According to DFT-r2SCAN, Hg$_2$BeTe$_3$ in Cmc2$_1$, no. 36 has an a-axis lattice thermal conductivity at room temperature (r2SCAN, phonon BTE) of 0.64 W m⁻¹ K⁻¹, a phonon thermal conductivity along b at room temperature from r²SCAN Boltzmann transport calculations of 0.74 W m⁻¹ K⁻¹, a κ$_{ph}$ ∥ c (300 K, BTE, r2SCAN) of 0.83 W m⁻¹ K⁻¹, a mean free path above which phonons carry half of the heat at room temperature (Boltzmann transport, r²SCAN) of 69.1 nm, a r2SCAN-BTE orientationally averaged lattice thermal conductivity at room temperature in the isotopically pure limit of 0.74 W m⁻¹ K⁻¹ and a four-phonon contribution to the total scattering rate of heat-carrying phonons at room temperature (BTE, r2SCAN) of 25.9 %.

According to DFT-r2SCAN, MgZn$_2$S$_3$ in Cmc2$_1$, no. 36 has an a-axis lattice thermal conductivity at room temperature (r2SCAN, phonon BTE) of 14.42 W m⁻¹ K⁻¹, a phonon thermal conductivity along b at room temperature from r²SCAN Boltzmann transport calculations of 15.49 W m⁻¹ K⁻¹, a κ$_{ph}$ ∥ c (300 K, BTE, r2SCAN) of 16.80 W m⁻¹ K⁻¹, a mean free path above which phonons carry half of the heat at room temperature (Boltzmann transport, r²SCAN) of 286.1 nm, a r2SCAN-BTE orientationally averaged lattice thermal conductivity at room temperature in the isotopically pure limit of 16.03 W m⁻¹ K⁻¹ and a four-phonon contribution to the total scattering rate of heat-carrying phonons at room temperature (BTE, r2SCAN) of 10.1 %.

According to DFT-r2SCAN, Ba$_4$PdO$_6$ in R-3c, no. 167 has an a-axis lattice thermal conductivity at room temperature (r2SCAN, phonon BTE) of 2.65 W m⁻¹ K⁻¹, a phonon thermal conductivity along b at room temperature from r²SCAN Boltzmann transport calculations of 2.65 W m⁻¹ K⁻¹, a κ$_{ph}$ ∥ c (300 K, BTE, r2SCAN) of 3.25 W m⁻¹ K⁻¹, a mean free path above which phonons carry half of the heat at room temperature (Boltzmann transport, r²SCAN) of 20.1 nm, a r2SCAN-BTE orientationally averaged lattice thermal conductivity at room temperature in the isotopically pure limit of 2.86 W m⁻¹ K⁻¹ and a four-phonon contribution to the total scattering rate of heat-carrying phonons at room temperature (BTE, r2SCAN) of 5.7 %.

According to r2SCAN+D4, Ge$_4$SeS$_3$ in P-1, no. 2 has an a-axis lattice thermal conductivity at room temperature (r2SCAN, phonon BTE) of 4.99 W m⁻¹ K⁻¹, a phonon thermal conductivity along b at room temperature from r²SCAN Boltzmann transport calculations of 4.95 W m⁻¹ K⁻¹, a κ$_{ph}$ ∥ c (300 K, BTE, r2SCAN) of 1.81 W m⁻¹ K⁻¹, a four-phonon contribution to the total scattering rate of heat-carrying phonons at room temperature (BTE, r2SCAN) of 11.0 %, a mean free path above which phonons carry half of the heat at room temperature (Boltzmann transport, r²SCAN) of 30.3 nm and a r2SCAN-BTE orientationally averaged lattice thermal conductivity at room temperature in the isotopically pure limit of 4.13 W m⁻¹ K⁻¹.

According to r2SCAN+rVV10, chalcopyrite CdSiAs2 in I-42d has an a-axis lattice thermal conductivity at room temperature (r2SCAN, phonon BTE) of 7.89 W m⁻¹ K⁻¹, a phonon thermal conductivity along b at room temperature from r²SCAN Boltzmann transport calculations of 7.89 W m⁻¹ K⁻¹, a κ$_{ph}$ ∥ c (300 K, BTE, r2SCAN) of 6.81 W m⁻¹ K⁻¹, a mean free path above which phonons carry half of the heat at room temperature (Boltzmann transport, r²SCAN) of 212.6 nm, a r2SCAN-BTE orientationally averaged lattice thermal conductivity at room temperature in the isotopically pure limit of 7.64 W m⁻¹ K⁻¹ and a four-phonon contribution to the total scattering rate of heat-carrying phonons at room temperature (BTE, r2SCAN) of 14.7 %.

According to r2SCAN+rVV10, SrPbO$_2$ in P2$_1$/m, no. 11 has an a-axis lattice thermal conductivity at room temperature (r2SCAN, phonon BTE) of 3.83 W m⁻¹ K⁻¹, a phonon thermal conductivity along b at room temperature from r²SCAN Boltzmann transport calculations of 8.52 W m⁻¹ K⁻¹, a κ$_{ph}$ ∥ c (300 K, BTE, r2SCAN) of 1.37 W m⁻¹ K⁻¹, a mean free path above which phonons carry half of the heat at room temperature (Boltzmann transport, r²SCAN) of 24.2 nm, a four-phonon contribution to the total scattering rate of heat-carrying phonons at room temperature (BTE, r2SCAN) of 4.6 % and a largest eigenvalue of κ$_{lat}$ (r2SCAN, phonon BTE, T = 300 K) of 8.52 W m⁻¹ K⁻¹.

According to r2SCAN+rVV10, PtAsP in P213 has an a-axis lattice thermal conductivity at room temperature (r2SCAN, phonon BTE) of 49.42 W m⁻¹ K⁻¹, a phonon thermal conductivity along b at room temperature from r²SCAN Boltzmann transport calculations of 49.42 W m⁻¹ K⁻¹, a κ$_{ph}$ ∥ c (300 K, BTE, r2SCAN) of 49.42 W m⁻¹ K⁻¹, a mean free path above which phonons carry half of the heat at room temperature (Boltzmann transport, r²SCAN) of 270.4 nm, a r2SCAN-BTE orientationally averaged lattice thermal conductivity at room temperature in the isotopically pure limit of 50.13 W m⁻¹ K⁻¹ and a four-phonon contribution to the total scattering rate of heat-carrying phonons at room temperature (BTE, r2SCAN) of 3.0 %.

At the DFT-r2SCAN level, RhBO3 in R-3c shows an a-axis lattice thermal conductivity at room temperature (r2SCAN, phonon BTE) of 65.61 W m⁻¹ K⁻¹, a phonon thermal conductivity along b at room temperature from r²SCAN Boltzmann transport calculations of 65.61 W m⁻¹ K⁻¹, a κ$_{ph}$ ∥ c (300 K, BTE, r2SCAN) of 58.21 W m⁻¹ K⁻¹, a mean free path above which phonons carry half of the heat at room temperature (Boltzmann transport, r²SCAN) of 153.6 nm, a r2SCAN-BTE orientationally averaged lattice thermal conductivity at room temperature in the isotopically pure limit of 63.46 W m⁻¹ K⁻¹ and a four-phonon contribution to the total scattering rate of heat-carrying phonons at room temperature (BTE, r2SCAN) of 3.0 %.

According to DFT-r2SCAN, Zr$_3$SnO$_8$ in P-43m, no. 215 has an a-axis lattice thermal conductivity at room temperature (r2SCAN, phonon BTE) of 4.08 W m⁻¹ K⁻¹, a phonon thermal conductivity along b at room temperature from r²SCAN Boltzmann transport calculations of 4.08 W m⁻¹ K⁻¹, a κ$_{ph}$ ∥ c (300 K, BTE, r2SCAN) of 4.08 W m⁻¹ K⁻¹, a mean free path above which phonons carry half of the heat at room temperature (Boltzmann transport, r²SCAN) of 5.1 nm, a r2SCAN-BTE orientationally averaged lattice thermal conductivity at room temperature in the isotopically pure limit of 4.10 W m⁻¹ K⁻¹ and a four-phonon contribution to the total scattering rate of heat-carrying phonons at room temperature (BTE, r2SCAN) of 12.6 %.

According to DFT-r2SCAN, K3BAs2 in C2/c has an a-axis lattice thermal conductivity at room temperature (r2SCAN, phonon BTE) of 0.76 W m⁻¹ K⁻¹, a phonon thermal conductivity along b at room temperature from r²SCAN Boltzmann transport calculations of 0.56 W m⁻¹ K⁻¹, a κ$_{ph}$ ∥ c (300 K, BTE, r2SCAN) of 0.83 W m⁻¹ K⁻¹, a mean free path above which phonons carry half of the heat at room temperature (Boltzmann transport, r²SCAN) of 11.8 nm, a r2SCAN-BTE orientationally averaged lattice thermal conductivity at room temperature in the isotopically pure limit of 0.70 W m⁻¹ K⁻¹ and a four-phonon contribution to the total scattering rate of heat-carrying phonons at room temperature (BTE, r2SCAN) of 20.4 %.

According to DFT-r2SCAN, Ti4Al2CO in P-3m1 (remark: without scattering by electrons; metallic, and in good metals electrons carry most of the heat; the lattice part leaves out scattering by electrons, so may be too high) has an a-axis lattice thermal conductivity at room temperature (r2SCAN, phonon BTE) of 28.22 W m⁻¹ K⁻¹, a phonon thermal conductivity along b at room temperature from r²SCAN Boltzmann transport calculations of 28.22 W m⁻¹ K⁻¹, a κ$_{ph}$ ∥ c (300 K, BTE, r2SCAN) of 12.28 W m⁻¹ K⁻¹, a r2SCAN-BTE orientationally averaged lattice thermal conductivity at room temperature in the isotopically pure limit of 24.54 W m⁻¹ K⁻¹ and a largest eigenvalue of κ$_{lat}$ (r2SCAN, phonon BTE, T = 300 K) of 28.22 W m⁻¹ K⁻¹.

According to r2SCAN+rVV10, Ba$_3$(BO$_3$)P in P6$_3$/mmc, no. 194 has an a-axis lattice thermal conductivity at room temperature (r2SCAN, phonon BTE) of 2.15 W m⁻¹ K⁻¹, a phonon thermal conductivity along b at room temperature from r²SCAN Boltzmann transport calculations of 2.15 W m⁻¹ K⁻¹, a κ$_{ph}$ ∥ c (300 K, BTE, r2SCAN) of 1.71 W m⁻¹ K⁻¹, a mean free path above which phonons carry half of the heat at room temperature (Boltzmann transport, r²SCAN) of 30.6 nm, a r2SCAN-BTE orientationally averaged lattice thermal conductivity at room temperature in the isotopically pure limit of 2.06 W m⁻¹ K⁻¹ and a four-phonon contribution to the total scattering rate of heat-carrying phonons at room temperature (BTE, r2SCAN) of 9.4 %.

According to DFT-r2SCAN, Mg$_2$SnGeP$_4$ in I-4, no. 82 has an a-axis lattice thermal conductivity at room temperature (r2SCAN, phonon BTE) of 17.74 W m⁻¹ K⁻¹, a phonon thermal conductivity along b at room temperature from r²SCAN Boltzmann transport calculations of 17.74 W m⁻¹ K⁻¹, a κ$_{ph}$ ∥ c (300 K, BTE, r2SCAN) of 19.37 W m⁻¹ K⁻¹, a mean free path above which phonons carry half of the heat at room temperature (Boltzmann transport, r²SCAN) of 214.0 nm, a r2SCAN-BTE orientationally averaged lattice thermal conductivity at room temperature in the isotopically pure limit of 19.32 W m⁻¹ K⁻¹ and a four-phonon contribution to the total scattering rate of heat-carrying phonons at room temperature (BTE, r2SCAN) of 6.3 %.

At the DFT-r2SCAN level, MgGeO$_3$ in P2$_1$/c, no. 14 shows an a-axis lattice thermal conductivity at room temperature (r2SCAN, phonon BTE) of 8.36 W m⁻¹ K⁻¹, a phonon thermal conductivity along b at room temperature from r²SCAN Boltzmann transport calculations of 7.01 W m⁻¹ K⁻¹, a κ$_{ph}$ ∥ c (300 K, BTE, r2SCAN) of 10.13 W m⁻¹ K⁻¹, a mean free path above which phonons carry half of the heat at room temperature (Boltzmann transport, r²SCAN) of 58.8 nm, a r2SCAN-BTE orientationally averaged lattice thermal conductivity at room temperature in the isotopically pure limit of 8.42 W m⁻¹ K⁻¹ and a four-phonon contribution to the total scattering rate of heat-carrying phonons at room temperature (BTE, r2SCAN) of 3.5 %.

At the DFT-r2SCAN level, Rh2O3(II)-type Ga$_2$O$_3$ shows an a-axis lattice thermal conductivity at room temperature (r2SCAN, phonon BTE) of 9.44 W m⁻¹ K⁻¹, a phonon thermal conductivity along b at room temperature from r²SCAN Boltzmann transport calculations of 10.11 W m⁻¹ K⁻¹, a κ$_{ph}$ ∥ c (300 K, BTE, r2SCAN) of 8.93 W m⁻¹ K⁻¹, a mean free path above which phonons carry half of the heat at room temperature (Boltzmann transport, r²SCAN) of 36.6 nm, a r2SCAN-BTE orientationally averaged lattice thermal conductivity at room temperature in the isotopically pure limit of 9.57 W m⁻¹ K⁻¹ and a four-phonon contribution to the total scattering rate of heat-carrying phonons at room temperature (BTE, r2SCAN) of 4.0 %. As measured, Ga2O3 (β, C2/m) has a thermal conductivity of 21 W/(m K).

According to DFT-r2SCAN, arsenopyrite-type RuSbTe in P21/c has an a-axis lattice thermal conductivity at room temperature (r2SCAN, phonon BTE) of 17.50 W m⁻¹ K⁻¹, a phonon thermal conductivity along b at room temperature from r²SCAN Boltzmann transport calculations of 17.89 W m⁻¹ K⁻¹, a κ$_{ph}$ ∥ c (300 K, BTE, r2SCAN) of 18.05 W m⁻¹ K⁻¹, a mean free path above which phonons carry half of the heat at room temperature (Boltzmann transport, r²SCAN) of 87.3 nm, a r2SCAN-BTE orientationally averaged lattice thermal conductivity at room temperature in the isotopically pure limit of 18.59 W m⁻¹ K⁻¹ and a four-phonon contribution to the total scattering rate of heat-carrying phonons at room temperature (BTE, r2SCAN) of 3.1 %.

According to r2SCAN+rVV10, Cu$_2$CdSiTe$_2$Se$_2$ in C2, no. 5 has an a-axis lattice thermal conductivity at room temperature (r2SCAN, phonon BTE) of 3.20 W m⁻¹ K⁻¹, a phonon thermal conductivity along b at room temperature from r²SCAN Boltzmann transport calculations of 3.78 W m⁻¹ K⁻¹, a κ$_{ph}$ ∥ c (300 K, BTE, r2SCAN) of 3.71 W m⁻¹ K⁻¹, a mean free path above which phonons carry half of the heat at room temperature (Boltzmann transport, r²SCAN) of 133.6 nm, a r2SCAN-BTE orientationally averaged lattice thermal conductivity at room temperature in the isotopically pure limit of 3.52 W m⁻¹ K⁻¹ and a four-phonon contribution to the total scattering rate of heat-carrying phonons at room temperature (BTE, r2SCAN) of 16.6 %.

According to r2SCAN+rVV10, Ga4SbAs3 in P-43m has an a-axis lattice thermal conductivity at room temperature (r2SCAN, phonon BTE) of 28.70 W m⁻¹ K⁻¹, a phonon thermal conductivity along b at room temperature from r²SCAN Boltzmann transport calculations of 28.70 W m⁻¹ K⁻¹, a κ$_{ph}$ ∥ c (300 K, BTE, r2SCAN) of 28.70 W m⁻¹ K⁻¹, a mean free path above which phonons carry half of the heat at room temperature (Boltzmann transport, r²SCAN) of 240.0 nm, a r2SCAN-BTE orientationally averaged lattice thermal conductivity at room temperature in the isotopically pure limit of 29.24 W m⁻¹ K⁻¹ and a four-phonon contribution to the total scattering rate of heat-carrying phonons at room temperature (BTE, r2SCAN) of 11.1 %.

According to DFT-r2SCAN, YGaTeO$_6$ in P-31c, no. 163 has an a-axis lattice thermal conductivity at room temperature (r2SCAN, phonon BTE) of 11.61 W m⁻¹ K⁻¹, a phonon thermal conductivity along b at room temperature from r²SCAN Boltzmann transport calculations of 11.61 W m⁻¹ K⁻¹, a κ$_{ph}$ ∥ c (300 K, BTE, r2SCAN) of 9.14 W m⁻¹ K⁻¹, a mean free path above which phonons carry half of the heat at room temperature (Boltzmann transport, r²SCAN) of 54.4 nm, a r2SCAN-BTE orientationally averaged lattice thermal conductivity at room temperature in the isotopically pure limit of 10.87 W m⁻¹ K⁻¹ and a four-phonon contribution to the total scattering rate of heat-carrying phonons at room temperature (BTE, r2SCAN) of 2.7 %.

According to DFT-r2SCAN, MgCo$_2$O$_4$ in Fd-3m, no. 227 has an a-axis lattice thermal conductivity at room temperature (r2SCAN, phonon BTE) of 63.96 W m⁻¹ K⁻¹, a phonon thermal conductivity along b at room temperature from r²SCAN Boltzmann transport calculations of 63.96 W m⁻¹ K⁻¹, a κ$_{ph}$ ∥ c (300 K, BTE, r2SCAN) of 63.96 W m⁻¹ K⁻¹, a mean free path above which phonons carry half of the heat at room temperature (Boltzmann transport, r²SCAN) of 205.4 nm, a r2SCAN-BTE orientationally averaged lattice thermal conductivity at room temperature in the isotopically pure limit of 64.93 W m⁻¹ K⁻¹ and a four-phonon contribution to the total scattering rate of heat-carrying phonons at room temperature (BTE, r2SCAN) of 2.1 %.

According to r2SCAN+rVV10, CrGeSe$_3$ in R-3, no. 148 (remark: without scattering by spins) has an a-axis lattice thermal conductivity at room temperature (r2SCAN, phonon BTE) of 19.28 W m⁻¹ K⁻¹, a phonon thermal conductivity along b at room temperature from r²SCAN Boltzmann transport calculations of 19.28 W m⁻¹ K⁻¹, a κ$_{ph}$ ∥ c (300 K, BTE, r2SCAN) of 2.04 W m⁻¹ K⁻¹, a r2SCAN-BTE orientationally averaged lattice thermal conductivity at room temperature in the isotopically pure limit of 14.01 W m⁻¹ K⁻¹ and a lattice thermal conductivity along the most conductive direction at room temperature (dispersion-corrected r2SCAN) of 19.3 W m⁻¹ K⁻¹.

At the DFT-r2SCAN level, Mg2CdO3 in P-3m1 shows an a-axis lattice thermal conductivity at room temperature (r2SCAN, phonon BTE) of 11.63 W m⁻¹ K⁻¹, a phonon thermal conductivity along b at room temperature from r²SCAN Boltzmann transport calculations of 11.63 W m⁻¹ K⁻¹, a κ$_{ph}$ ∥ c (300 K, BTE, r2SCAN) of 7.99 W m⁻¹ K⁻¹, a mean free path above which phonons carry half of the heat at room temperature (Boltzmann transport, r²SCAN) of 14.8 nm, a r2SCAN-BTE orientationally averaged lattice thermal conductivity at room temperature in the isotopically pure limit of 10.76 W m⁻¹ K⁻¹ and a four-phonon contribution to the total scattering rate of heat-carrying phonons at room temperature (BTE, r2SCAN) of 7.2 %.

At the r2SCAN+D4 level, ScSbS3 in P21/m shows an a-axis lattice thermal conductivity at room temperature (r2SCAN, phonon BTE) of 5.66 W m⁻¹ K⁻¹, a phonon thermal conductivity along b at room temperature from r²SCAN Boltzmann transport calculations of 8.72 W m⁻¹ K⁻¹, a κ$_{ph}$ ∥ c (300 K, BTE, r2SCAN) of 1.19 W m⁻¹ K⁻¹, a four-phonon contribution to the total scattering rate of heat-carrying phonons at room temperature (BTE, r2SCAN) of 4.1 %, a mean free path above which phonons carry half of the heat at room temperature (Boltzmann transport, r²SCAN) of 64.5 nm and a r2SCAN-BTE orientationally averaged lattice thermal conductivity at room temperature in the isotopically pure limit of 5.21 W m⁻¹ K⁻¹.

According to DFT-r2SCAN, CuPt-ordered InGaP2 in R3m has an a-axis lattice thermal conductivity at room temperature (r2SCAN, phonon BTE) of 45.74 W m⁻¹ K⁻¹, a phonon thermal conductivity along b at room temperature from r²SCAN Boltzmann transport calculations of 45.74 W m⁻¹ K⁻¹, a κ$_{ph}$ ∥ c (300 K, BTE, r2SCAN) of 42.45 W m⁻¹ K⁻¹, a mean free path above which phonons carry half of the heat at room temperature (Boltzmann transport, r²SCAN) of 332.1 nm, a r2SCAN-BTE orientationally averaged lattice thermal conductivity at room temperature in the isotopically pure limit of 45.84 W m⁻¹ K⁻¹ and a four-phonon contribution to the total scattering rate of heat-carrying phonons at room temperature (BTE, r2SCAN) of 20.0 %.